Computed values

Crystal  Space group  System  Theory  Remark  Result
ordered ZnS0.5Se0.5  I-42d  biaxial ε∥ = +0.5%, (110) plane  DFT-PBEsol  -  volume 21 Å³/atom
ordered Ga0.75Al0.25P0.25Sb0.75  Amm2  -  DFT-HSE06  -  lowest optical phonon at the zone centre (negative if imaginary) 49.18 cm⁻¹
CGa2NV4  P-3m1  -  PET-MAD-S 1.6 (machine-learned potential)  -  energy of formation -0.7 eV/atom
vanadium digermanide  I4/mmm  -  PET-OMat-S (machine-learned potential)  without LO-TO splitting  top optical phonon 225 cm-1